First-principles data

## In3N2P (space group P31m)
r²SCAN results
crystal density: 6.007 g/cm³
mean nearest-neighbor separation: 2.225 Å
lattice constant a: 6.489 Å
cell length c: 6.116 Å
average distance from the In site to its first coordination shell: 2.249 Å

## Al4N3P (space group Cm)
HSE06 results
lowest Γ-point phonon frequency excluding acoustic modes (imaginary reported as negative): 156.1 cm^-1

## Co2CuAl (space group I4/mmm)
GGA-PBEsol results
incompressibility: 184 GPa

## Sn2Pd (space group Fm-3m)
GGA-PBEsol results
max. Γ phonon freq. (computed cell): 167.4 cm^-1